Relaxed structures from a DFT study of interstitial H near the interface of Al2O3 on 4H-SiC(0001)

They can include metastable forms and reference structures, such as a clean host or a free molecule. Learned potentials proposed many of the starting structures, and made any amorphous part.

A periodic cell (Al50C75H5O81Si75, charge +1), relaxed in r2SCAN:
286
Lattice="11.0974 0 0 -0.4268 11.0892 0 0.2194 0.2714 24.2736" pbc="T T T"
C 8.159 0.789 0.117
C 10.308 3.073 0.218
C 7.292 3.742 0.206
C 4.259 4.441 0.183
C 6.461 6.648 0.225
C 0.416 8.198 0.219
C 5.559 9.616 0.165
C 0.04 0.08 0.294
C 5.154 1.513 0.308
C 8.654 8.903 0.26
C 2.569 10.469 0.279
C 2.194 2.333 0.376
C 1.272 5.233 0.381
C 9.438 5.973 0.426
C 3.391 7.5 0.383
Si 6.467 0.263 0.801
Si 8.586 2.514 0.791
Si 5.591 3.263 0.847
Si 4.737 6.169 0.801
Si 6.873 8.391 0.795
Si 0.439 1.832 0.884
Si 7.712 5.44 0.907
Si 1.645 7.005 0.931
Si 3.91 9.225 0.922
Si 0.851 9.891 0.891
Si 8.981 10.674 0.856
Si 3.472 1.07 0.982
Si 2.614 4.048 1.01
Si 9.887 7.691 0.998
Si 10.681 4.732 1.056
C 6.45 0.288 2.719
C 8.581 2.515 2.722
C 5.585 3.262 2.749
C 4.717 6.218 2.72
C 6.886 8.432 2.712
C 3.455 1.051 2.824
C 0.474 1.796 2.776
C 7.713 5.464 2.789
C 1.722 6.958 2.808
C 9.861 7.698 2.848
C 3.872 9.196 2.782
C 0.899 9.918 2.779
C 9.005 10.66 2.752
C 2.599 4.019 2.851
C 10.698 4.734 2.885
Si 1.738 0.553 3.423
Si 9.851 1.296 3.396
Si 6.875 2.021 3.368
Si 3.896 2.782 3.44
Si 8.977 4.226 3.438
Si 6.004 4.986 3.4
Si 3.027 5.749 3.434
Si 8.141 7.197 3.415
Si 5.172 7.941 3.372
Si 2.166 8.688 3.429
Si 10.281 9.434 3.425
Si 7.3 10.156 3.381
Si 4.328 10.907 3.42
Si 0.891 3.503 3.467
Si 0.032 6.468 3.482
C 1.746 0.551 5.308
C 9.856 1.296 5.295
C 6.869 2.023 5.275
C 3.889 2.772 5.319
C 0.898 3.504 5.338
C 8.992 4.239 5.321
C 6.007 4.99 5.293
C 3.031 5.736 5.318
C 0.04 6.465 5.348
C 8.143 7.205 5.304
C 5.163 7.944 5.276
C 2.176 8.683 5.313
C 10.286 9.434 5.309
C 7.296 10.156 5.279
C 4.314 10.901 5.302
Si 6.448 0.299 5.92
Si 3.457 1.043 5.933
Si 0.467 1.778 5.943
Si 8.567 2.516 5.933
Si 5.6 3.264 5.927
Si 2.608 4.005 5.947
Si 7.715 5.481 5.933
Si 4.739 6.225 5.935
Si 9.851 7.706 5.94
Si 6.866 8.437 5.928
Si 3.887 9.175 5.933
Si 0.896 9.915 5.941
Si 8.999 10.66 5.925
Si 10.705 4.735 5.956
Si 1.751 6.959 5.957
C 6.439 0.296 7.804
C 3.458 1.044 7.813
C 0.473 1.776 7.824
C 8.565 2.518 7.82
C 5.605 3.269 7.811
C 2.61 4.001 7.828
C 10.71 4.734 7.833
C 7.728 5.487 7.812
C 4.743 6.225 7.821
C 1.753 6.95 7.836
C 9.856 7.708 7.813
C 6.864 8.437 7.814
C 3.883 9.175 7.824
C 0.902 9.905 7.821
C 8.999 10.66 7.808
Si 8.134 0.79 8.447
Si 5.171 1.54 8.432
Si 10.277 3.001 8.445
Si 4.322 4.496 8.448
Si 8.57 8.934 8.449
Si 10.716 11.133 8.442
Si 2.186 2.275 8.454
Si 7.307 3.778 8.462
Si 1.324 5.223 8.466
Si 9.433 5.987 8.453
Si 6.453 6.71 8.467
Si 3.46 7.45 8.464
Si 0.467 8.179 8.459
Si 5.59 9.663 8.469
Si 2.604 10.413 8.459
C 8.115 0.784 10.344
C 5.172 1.553 10.304
C 10.268 2.988 10.325
C 4.324 4.489 10.342
C 9.453 6.002 10.323
C 8.568 8.94 10.326
C 10.722 11.119 10.324
C 2.193 2.28 10.363
C 7.318 3.798 10.376
C 1.326 5.206 10.368
C 6.461 6.705 10.354
C 3.452 7.444 10.361
C 0.479 8.166 10.352
C 5.58 9.656 10.376
C 2.605 10.425 10.364
Si 0.47 1.763 10.911
Si 8.551 2.506 10.904
Si 5.618 3.269 10.928
Si 10.689 4.729 10.948
Si 8.993 10.658 10.916
Si 6.401 0.297 10.987
Si 3.484 1.067 10.965
Si 2.62 4.003 10.952
Si 7.783 5.541 11.043
Si 4.758 6.22 10.958
Si 1.746 6.92 10.97
Si 9.854 7.723 10.965
Si 6.869 8.425 11.009
Si 3.871 9.165 10.967
Si 0.901 9.886 10.956
H 0.501 1.714 12.387
O 10.592 4.67 12.533
H 4.721 6.191 12.45
O 6.18 0.352 12.621
O 3.629 1.156 12.645
O 8.436 2.455 12.568
O 5.609 3.198 12.601
O 2.772 4.016 12.634
O 1.829 6.871 12.635
O 9.751 7.899 12.62
O 6.91 8.291 12.609
O 3.742 9.256 12.624
O 0.883 9.692 12.605
O 9.081 10.742 12.552
O 8.009 5.699 12.677
Al 4.246 10.837 13.478
Al 4.016 2.91 13.563
Al 8.123 7.435 13.555
Al 9.352 4.117 13.652
Al 2.017 8.49 13.667
Al 10.18 9.447 13.683
Al 9.574 1.057 13.756
Al 6.906 2.368 13.753
Al 2.554 5.433 13.917
O 10.328 2.634 14.143
O 10.493 11.133 14.42
O 7.968 1.036 14.607
O 5.142 1.961 14.643
O 7.739 3.774 14.6
O 8.713 8.925 14.614
O 2.719 10.157 14.614
O 3.936 4.406 14.726
O 2.881 7.095 14.723
O 0.482 8.757 14.773
O 2.049 1.698 14.892
Al 1.107 11.074 14.871
O 1.271 4.565 14.958
O 9.762 5.25 15.04
Al 0.714 2.817 15.051
O 5.149 10.481 15.143
O 7.628 6.837 15.237
Al 7.949 5.151 15.715
Al 6.693 11.184 15.771
Al 0.138 5.507 15.96
Al 3.823 9.623 16.061
Al 4.741 1.371 16.244
Al 8.171 8.394 16.206
Al 4.447 4.399 16.407
Al 2.851 7.165 16.475
O 10.971 2.39 16.635
O 0.985 6.892 16.638
Al 0.388 8.624 16.588
O 0.607 10.674 16.621
O 6.233 4.396 16.758
O 4.551 8.011 16.783
O 6.401 1.376 16.897
O 2.326 8.88 16.87
O 7.376 10.017 16.893
O 4.054 2.778 17.131
O 3.489 11.114 17.064
O 9.724 8.465 17.151
O 8.889 5.064 17.308
O 3.264 5.545 17.267
Al 0.244 0.939 17.551
O 0.337 4.71 17.622
Al 6.857 2.949 17.661
Al 10.036 3.569 17.735
O 7.333 7.457 17.7
Al 1.927 10.433 17.881
O 8.531 2.617 18.07
Al 5.671 7.795 18.125
Al 8.687 6.489 18.338
O 1.848 1.097 18.395
Al 1.869 5.177 18.38
O 9.665 11.224 18.544
Al 3.275 2.128 18.57
O 0.592 9.088 18.634
Al 7.135 10.32 18.671
O 5.557 9.471 18.873
Al 9.905 9.097 18.968
O 10.624 2.63 19.233
O 2.375 3.573 19.2
O 6.177 3.455 19.337
Al 9.152 1.47 19.392
O 5.404 6.446 19.425
O 9.833 7.263 19.427
O 2.719 9.974 19.385
O 4.597 1.203 19.486
O 7.364 0.811 19.555
O 8.193 9.312 19.609
Al 4.334 10.496 19.626
O 8.17 5.512 19.747
O 1.69 6.433 19.67
Al 1.766 8.398 19.833
Al 6.521 5.099 19.898
Al 1.007 2.843 20.101
Al 5.931 2.058 20.441
O 3.354 8.083 20.666
Al 9.413 6.303 20.919
Al 4.493 6.866 20.896
O 1.515 1.379 21.045
O 10.211 9.712 20.96
O 9.617 1.176 21.2
O 0.669 4.181 21.189
Al 1.449 5.817 21.4
Al 8.525 9.192 21.399
O 4.533 10.307 21.408
Al 11.151 0.278 21.489
O 1.363 9.075 21.528
O 4.417 2.592 21.596
O 6.434 5.154 21.743
O 3.434 5.567 21.66
O 11.003 6.858 21.73
O 8.234 7.407 21.692
O 7.201 2.348 21.786
O 5.648 7.861 21.887
O 9.237 4.706 22.018
Al 3.02 9.399 21.958
O 7.282 10.369 21.96
Al 2.982 1.468 22.12
Al 8.263 0.958 22.38
Al 7.647 3.965 22.514
Al -0.021 8.54 22.54
Al 5.782 9.615 22.471
Al 3.941 4.083 22.626
Al 6.854 6.782 22.57
Al 10.829 4.208 22.738
H 3.269 7.114 22.778
O 2.776 10.959 23.012
O 0.397 0.323 23.142
O 9.351 9.131 23.118
O 2.599 2.837 23.175
O 1.22 5.282 23.216
O 3.375 7.997 23.182
H 5.352 1.78 23.488
H 9.709 6.294 23.612

A periodic cell (Al50C75H5O81Si75, charge +1), relaxed in r2SCAN:
286
Lattice="11.0974 0 0 -0.4268 11.0892 0 0.2194 0.2714 24.2736" pbc="T T T"
C 8.168 0.774 0.116
C 10.324 3.066 0.213
C 7.321 3.715 0.212
C 4.308 4.376 0.193
C 6.53 6.619 0.228
H 3.758 6.703 0.178
C 3.193 7.685 0.154
C 0.363 8.222 0.199
C 5.568 9.596 0.171
C 0.037 0.08 0.282
C 5.171 1.474 0.308
C 8.637 8.899 0.254
C 2.56 10.493 0.262
C 2.209 2.342 0.366
C 1.294 5.232 0.363
C 9.476 5.961 0.424
Si 6.486 0.234 0.804
Si 8.612 2.49 0.791
Si 6.878 8.388 0.802
Si 0.453 1.827 0.871
Si 5.64 3.192 0.858
Si 7.78 5.4 0.912
Si 5.002 5.927 0.901
Si 1.578 7.025 0.867
Si 3.906 9.249 0.895
Si 0.848 9.896 0.877
Si 8.986 10.664 0.855
Si 3.476 1.07 0.976
Si 2.63 4.044 1.008
Si 9.872 7.695 0.99
Si 10.71 4.715 1.053
C 6.468 0.27 2.722
C 8.603 2.498 2.724
C 4.751 6.192 2.721
C 6.903 8.416 2.713
C 3.47 1.04 2.819
C 0.491 1.785 2.768
C 5.611 3.236 2.757
C 2.619 4.005 2.846
C 7.743 5.443 2.793
C 1.744 6.954 2.761
C 9.873 7.689 2.842
C 3.883 9.18 2.762
C 0.91 9.91 2.768
C 9.019 10.647 2.753
C 10.721 4.72 2.881
Si 1.753 0.541 3.418
Si 9.871 1.28 3.396
Si 6.902 1.995 3.377
Si 3.914 2.765 3.441
Si 9.006 4.206 3.442
Si 6.048 4.948 3.424
Si 3.033 5.736 3.414
Si 8.161 7.183 3.417
Si 5.191 7.939 3.362
Si 2.178 8.678 3.41
Si 10.296 9.424 3.421
Si 7.317 10.142 3.384
Si 4.342 10.892 3.413
Si 0.909 3.488 3.464
Si 0.052 6.46 3.466
C 1.76 0.54 5.304
C 9.873 1.284 5.294
C 6.886 2.009 5.279
C 3.905 2.761 5.317
C 0.914 3.492 5.334
C 9.01 4.226 5.322
C 6.025 4.975 5.301
C 3.046 5.729 5.301
C 0.058 6.455 5.336
C 8.158 7.192 5.303
C 5.176 7.931 5.265
C 2.188 8.672 5.299
C 10.3 9.422 5.304
C 7.311 10.143 5.28
C 4.327 10.889 5.296
Si 6.461 0.285 5.921
Si 3.47 1.03 5.931
Si 0.482 1.766 5.943
Si 8.585 2.503 5.937
Si 5.615 3.246 5.932
Si 2.623 3.996 5.942
Si 7.737 5.469 5.938
Si 4.751 6.215 5.931
Si 1.765 6.951 5.949
Si 9.868 7.696 5.936
Si 6.88 8.425 5.926
Si 3.897 9.163 5.926
Si 0.91 9.903 5.936
Si 9.014 10.648 5.925
Si 10.723 4.725 5.954
C 6.45 0.285 7.803
C 3.47 1.034 7.81
C 0.485 1.767 7.822
C 8.578 2.508 7.821
C 5.617 3.258 7.812
C 2.622 3.994 7.822
C 10.723 4.726 7.83
C 7.741 5.477 7.813
C 4.753 6.215 7.815
C 1.765 6.942 7.828
C 9.869 7.698 7.808
C 6.874 8.426 7.81
C 3.894 9.165 7.817
C 0.914 9.896 7.817
C 9.011 10.65 7.806
Si 8.145 0.779 8.447
Si 5.181 1.529 8.434
Si 10.289 2.993 8.447
Si 4.333 4.487 8.447
Si 8.581 8.924 8.447
Si 10.727 11.124 8.442
Si 2.197 2.267 8.452
Si 7.319 3.767 8.464
Si 1.336 5.216 8.464
Si 9.446 5.978 8.454
Si 6.464 6.7 8.465
Si 3.47 7.442 8.462
Si 0.479 8.17 8.457
Si 5.6 9.653 8.466
Si 2.615 10.404 8.458
C 8.121 0.776 10.34
C 5.18 1.545 10.303
C 10.275 2.982 10.327
C 4.332 4.483 10.339
C 9.461 5.996 10.322
C 6.47 6.696 10.35
C 8.575 8.932 10.323
C 10.73 11.112 10.323
C 2.202 2.275 10.36
C 7.326 3.791 10.376
C 1.334 5.2 10.365
C 3.46 7.437 10.358
C 0.487 8.158 10.35
C 5.587 9.648 10.371
C 2.613 10.418 10.361
Si 0.479 1.756 10.912
Si 8.556 2.498 10.906
Si 5.625 3.262 10.929
Si 8.999 10.652 10.916
Si 6.407 0.288 10.987
Si 3.491 1.061 10.966
Si 2.627 3.998 10.953
Si 10.697 4.724 10.95
Si 7.792 5.534 11.043
Si 4.767 6.213 10.957
Si 1.755 6.914 10.972
Si 9.861 7.718 10.969
Si 6.876 8.417 11.005
Si 3.879 9.159 10.968
Si 0.909 9.878 10.957
H 0.512 1.709 12.387
H 4.732 6.185 12.448
O 10.597 4.678 12.534
O 9.074 10.741 12.55
O 6.178 0.337 12.616
O 3.632 1.154 12.643
O 8.431 2.443 12.566
O 5.609 3.199 12.6
O 2.772 4.018 12.633
O 1.834 6.868 12.636
O 9.75 7.9 12.622
O 6.911 8.282 12.603
O 3.748 9.253 12.621
O 0.887 9.686 12.603
O 8.018 5.694 12.676
Al 4.246 10.829 13.479
Al 4.011 2.916 13.567
Al 8.121 7.437 13.563
Al 9.353 4.141 13.66
Al 2.004 8.495 13.681
Al 10.169 9.451 13.694
Al 9.564 1.068 13.75
Al 6.906 2.381 13.761
Al 2.548 5.444 13.924
O 10.322 2.647 14.134
O 10.489 11.145 14.407
O 7.961 1.045 14.609
O 5.142 1.972 14.643
O 7.738 3.786 14.598
O 8.698 8.926 14.617
O 2.709 10.162 14.608
O 3.932 4.421 14.724
O 2.868 7.109 14.732
O 0.465 8.762 14.78
O 2.041 1.719 14.88
Al 1.101 11.094 14.867
O 1.263 4.582 14.961
Al 0.703 2.835 15.05
O 9.756 5.264 15.052
O 5.144 10.481 15.14
O 7.611 6.841 15.24
Al 7.931 5.158 15.727
Al 6.681 11.197 15.774
Al 0.133 5.524 15.973
Al 3.817 9.636 16.069
Al 4.734 1.4 16.247
Al 8.141 8.401 16.214
Al 4.436 4.425 16.409
Al 2.839 7.187 16.488
O 10.95 2.415 16.63
O 0.976 6.911 16.649
Al 0.367 8.639 16.603
O 0.587 10.703 16.611
O 6.226 4.411 16.753
O 4.531 8.023 16.81
O 6.392 1.395 16.898
O 2.312 8.907 16.873
O 7.362 10.03 16.895
O 3.471 11.142 17.042
O 4.045 2.805 17.126
O 9.694 8.475 17.151
O 8.869 5.077 17.319
O 3.252 5.562 17.27
Al 0.222 0.964 17.547
O 0.329 4.728 17.632
Al 6.845 2.97 17.672
Al 10.023 3.591 17.74
O 7.288 7.461 17.715
Al 1.91 10.478 17.86
O 8.52 2.633 18.073
Al 5.626 7.801 18.183
O 1.827 1.141 18.374
Al 1.861 5.203 18.397
Al 8.64 6.493 18.355
O 9.651 11.243 18.544
Al 3.264 2.157 18.565
O 0.561 9.098 18.611
Al 7.108 10.337 18.67
O 5.529 9.503 18.872
Al 9.877 9.098 18.966
O 10.609 2.648 19.237
O 2.369 3.596 19.202
O 6.165 3.475 19.346
Al 9.14 1.485 19.392
O 9.807 7.265 19.426
O 2.664 10.062 19.381
O 4.588 1.23 19.464
O 5.362 6.479 19.509
O 7.351 0.832 19.557
O 8.163 9.32 19.603
Al 4.299 10.518 19.624
O 1.678 6.458 19.685
O 8.131 5.521 19.768
Al 1.752 8.434 19.805
Al 6.472 5.124 19.931
Al 0.998 2.865 20.096
Al 5.934 2.054 20.429
O 3.365 8.164 20.562
Al 9.412 6.308 20.921
O 1.502 1.402 21.046
Al 4.395 6.91 21.002
O 10.168 9.713 20.957
O 9.607 1.175 21.198
O 0.667 4.203 21.184
Al 1.48 5.839 21.425
Al 8.484 9.195 21.396
O 4.513 10.368 21.401
Al 11.146 0.276 21.473
O 1.322 9.134 21.472
O 4.434 2.588 21.596
O 3.419 5.513 21.632
O 10.998 6.869 21.74
O 8.224 7.406 21.693
O 7.2 2.342 21.792
O 6.426 5.134 21.783
O 5.633 7.86 21.934
Al 2.98 9.447 21.925
O 9.237 4.707 22.024
O 7.239 10.365 21.961
Al 2.983 1.495 22.103
Al 8.253 0.942 22.371
Al 7.657 3.952 22.511
Al -0.039 8.566 22.504
Al 5.721 9.614 22.471
Al 3.97 4.085 22.596
Al 6.848 6.771 22.557
Al 10.834 4.208 22.726
O 2.744 11.017 23.012
O 0.361 0.299 23.133
O 3.318 8.196 23.078
O 9.318 9.135 23.116
O 2.617 2.862 23.171
O 1.213 5.271 23.219
H 5.37 1.756 23.488
H 9.739 6.285 23.611

A periodic cell (Al50C75H5O81Si75, charge +1), relaxed in r2SCAN:
286
Lattice="11.0974 0 0 -0.4268 11.0892 0 0.2194 0.2714 24.2736" pbc="T T T"
C 8.172 0.792 0.116
H 2.134 5.854 0.141
C 10.327 3.079 0.22
C 7.311 3.739 0.207
C 4.276 4.418 0.173
C 1.315 5.095 0.245
C 6.468 6.646 0.22
C 0.398 8.235 0.205
C 5.578 9.622 0.175
C 0.032 0.09 0.288
C 5.171 1.506 0.312
C 3.417 7.522 0.297
C 8.654 8.907 0.261
C 2.582 10.458 0.282
C 2.21 2.272 0.362
C 9.456 5.986 0.411
Si 6.483 0.26 0.803
Si 8.598 2.513 0.794
Si 5.613 3.256 0.844
Si 4.736 6.174 0.783
Si 6.875 8.392 0.793
Si 0.447 1.827 0.887
Si 7.721 5.442 0.898
Si 3.93 9.222 0.913
Si 0.857 9.931 0.893
Si 8.981 10.676 0.858
Si 3.497 1.042 0.983
Si 2.673 3.942 1.003
Si 10.683 4.75 1.035
Si 1.69 7.253 0.974
Si 9.88 7.703 0.996
C 6.465 0.292 2.723
C 8.596 2.518 2.722
C 5.599 3.263 2.748
C 4.729 6.22 2.708
C 6.895 8.433 2.713
C 3.468 1.052 2.826
C 0.484 1.799 2.776
C 2.608 4.017 2.835
C 7.728 5.468 2.782
C 1.734 6.969 2.791
C 9.87 7.705 2.843
C 3.885 9.204 2.783
C 0.906 9.927 2.78
C 9.014 10.663 2.754
C 10.723 4.745 2.86
Si 1.751 0.561 3.427
Si 9.861 1.298 3.398
Si 6.889 2.023 3.37
Si 3.914 2.779 3.441
Si 8.992 4.231 3.428
Si 6.016 4.988 3.393
Si 3.049 5.748 3.415
Si 8.147 7.201 3.413
Si 5.181 7.945 3.369
Si 2.186 8.715 3.439
Si 10.287 9.441 3.427
Si 7.309 10.158 3.383
Si 4.344 10.911 3.423
Si 0.901 3.505 3.46
Si 0.035 6.477 3.473
C 1.756 0.555 5.309
C 9.866 1.298 5.294
C 6.879 2.028 5.275
C 3.898 2.776 5.316
C 0.906 3.509 5.33
C 9.006 4.244 5.311
C 6.017 4.994 5.286
C 3.038 5.739 5.301
C 0.051 6.47 5.337
C 8.152 7.208 5.3
C 5.172 7.946 5.273
C 2.184 8.687 5.314
C 10.294 9.437 5.308
C 7.305 10.159 5.28
C 4.324 10.905 5.304
Si 6.458 0.303 5.922
Si 3.467 1.046 5.935
Si 0.475 1.782 5.943
Si 8.578 2.521 5.931
Si 5.611 3.268 5.926
Si 2.616 4.009 5.943
Si 7.726 5.484 5.929
Si 4.748 6.228 5.929
Si 9.86 7.71 5.938
Si 6.875 8.44 5.927
Si 3.9 9.179 5.934
Si 0.902 9.92 5.944
Si 9.007 10.663 5.927
Si 10.715 4.739 5.952
Si 1.76 6.961 5.953
C 6.447 0.299 7.803
C 3.465 1.047 7.812
C 0.481 1.779 7.822
C 8.573 2.522 7.816
C 5.612 3.272 7.808
C 2.616 4.005 7.822
C 10.717 4.738 7.828
C 7.735 5.489 7.807
C 4.748 6.226 7.815
C 1.76 6.953 7.83
C 9.864 7.71 7.809
C 6.871 8.439 7.811
C 3.89 9.178 7.822
C 0.909 9.908 7.821
C 9.007 10.662 7.807
Si 8.141 0.793 8.446
Si 5.178 1.543 8.432
Si 10.284 3.004 8.445
Si 4.328 4.499 8.446
Si 8.577 8.936 8.448
Si 10.723 11.136 8.444
Si 2.193 2.279 8.453
Si 7.313 3.78 8.461
Si 1.33 5.226 8.465
Si 9.439 5.989 8.452
Si 6.459 6.712 8.462
Si 3.466 7.453 8.463
Si 0.473 8.181 8.459
Si 5.598 9.666 8.468
Si 2.611 10.416 8.46
C 8.119 0.786 10.339
C 5.177 1.555 10.301
C 10.271 2.99 10.325
C 4.327 4.492 10.338
C 9.456 6.004 10.32
C 6.465 6.706 10.348
C 0.482 8.166 10.35
C 8.572 8.941 10.323
C 10.727 11.121 10.325
C 2.199 2.283 10.359
C 7.322 3.8 10.373
C 1.329 5.208 10.366
C 3.456 7.446 10.358
C 5.585 9.659 10.372
C 2.61 10.426 10.362
Si 0.476 1.766 10.912
Si 8.553 2.507 10.904
Si 5.621 3.271 10.928
Si 10.691 4.732 10.95
Si 8.996 10.659 10.916
Si 6.405 0.299 10.986
Si 3.488 1.069 10.963
Si 2.624 4.006 10.951
Si 7.786 5.543 11.041
Si 4.763 6.222 10.956
Si 1.751 6.922 10.971
Si 9.856 7.725 10.968
Si 6.873 8.426 11.006
Si 3.877 9.168 10.967
Si 0.906 9.886 10.96
H 0.511 1.718 12.386
H 4.729 6.193 12.447
O 10.585 4.678 12.533
O 6.182 0.355 12.618
O 3.631 1.157 12.641
O 8.429 2.449 12.564
O 5.607 3.201 12.598
O 2.771 4.019 12.631
O 1.83 6.873 12.634
O 9.745 7.9 12.621
O 6.908 8.289 12.604
O 3.755 9.26 12.619
O 0.886 9.686 12.604
O 9.072 10.74 12.55
O 8.005 5.701 12.674
Al 4.246 10.835 13.479
Al 4.012 2.91 13.563
Al 8.114 7.432 13.562
Al 9.349 4.12 13.657
Al 2.002 8.489 13.68
Al 10.166 9.441 13.695
Al 9.568 1.055 13.756
Al 6.902 2.363 13.752
Al 2.551 5.434 13.925
O 10.326 2.633 14.127
O 10.489 11.131 14.411
O 7.965 1.031 14.609
O 5.143 1.957 14.634
O 7.734 3.771 14.595
O 8.694 8.919 14.62
O 2.71 10.152 14.606
O 3.935 4.405 14.723
O 2.873 7.096 14.728
O 0.463 8.75 14.777
O 2.045 1.703 14.877
Al 1.101 11.081 14.875
Al 0.706 2.816 15.045
O 1.264 4.565 14.955
O 9.755 5.243 15.05
O 5.144 10.478 15.144
O 7.614 6.827 15.241
Al 7.933 5.141 15.725
Al 6.691 11.179 15.778
Al 0.133 5.501 15.969
Al 3.815 9.622 16.066
Al 4.746 1.372 16.237
Al 8.142 8.382 16.217
Al 4.445 4.402 16.405
Al 2.841 7.168 16.484
O 10.95 2.384 16.616
O 0.976 6.887 16.642
Al 0.371 8.616 16.597
O 0.586 10.689 16.62
O 6.233 4.395 16.755
O 4.529 8.011 16.817
O 6.402 1.378 16.896
O 2.305 8.887 16.853
O 7.36 10.008 16.902
O 3.466 11.129 17.036
O 4.062 2.778 17.122
O 9.7 8.452 17.149
O 8.875 5.054 17.319
O 3.259 5.538 17.257
Al 0.224 0.951 17.567
O 0.336 4.694 17.623
Al 6.849 2.952 17.674
Al 10.029 3.559 17.728
O 7.29 7.441 17.719
Al 1.914 10.445 17.858
O 8.524 2.614 18.086
Al 5.625 7.773 18.19
O 1.839 1.11 18.392
Al 1.873 5.167 18.38
Al 8.644 6.471 18.354
O 9.651 11.195 18.542
Al 3.29 2.115 18.557
O 0.57 9.074 18.625
Al 7.112 10.302 18.681
O 5.538 9.468 18.895
Al 9.886 9.078 18.957
O 10.642 2.569 19.192
O 2.391 3.56 19.186
O 6.163 3.45 19.347
O 2.695 9.984 19.35
Al 9.145 1.446 19.387
O 9.816 7.239 19.424
O 4.598 1.181 19.474
O 5.348 6.448 19.505
O 7.361 0.801 19.562
O 8.18 9.295 19.616
O 1.684 6.426 19.657
Al 4.304 10.467 19.662
O 8.127 5.508 19.767
Al 1.77 8.419 19.828
Al 6.468 5.105 19.926
Al 1.026 2.8 20.06
Al 5.936 2.029 20.431
O 3.35 8.105 20.633
Al 9.423 6.282 20.916
O 1.522 1.353 21.04
Al 4.415 6.867 21.034
O 10.197 9.686 20.974
O 0.638 4.146 21.128
O 9.62 1.161 21.196
Al 1.479 5.774 21.368
Al 8.503 9.176 21.404
O 4.502 10.316 21.432
Al 11.158 0.257 21.483
O 1.358 9.113 21.52
O 4.434 2.545 21.598
O 3.4 5.457 21.609
O 11.03 6.837 21.735
O 8.27 7.387 21.718
O 7.202 2.33 21.79
O 6.421 5.136 21.776
O 5.696 7.867 21.864
O 9.23 4.675 22.009
Al 3.019 9.323 22.038
O 7.264 10.354 21.971
Al 2.997 1.428 22.108
Al 8.26 0.938 22.372
Al 7.637 3.948 22.51
Al -0.028 8.539 22.491
Al 5.747 9.596 22.479
Al 3.958 4.045 22.596
Al 6.864 6.777 22.562
Al 10.806 4.118 22.68
O 2.758 10.955 23.04
O 0.374 0.36 23.142
O 9.352 9.137 23.126
O 2.614 2.798 23.172
O 1.185 5.146 23.159
O 3.478 8.044 23.16
H 5.365 1.768 23.491
H 9.725 6.3 23.597
